Ni2AgAl3 in P4/mmm, (110) facet, 4.1 Å thick layer / r²SCAN / average nearest-neighbor distance: 2.474 Å / z_max − z_min of the slab's atomic positions: 2.360 Å / shortest interatomic distance: 2.387 Å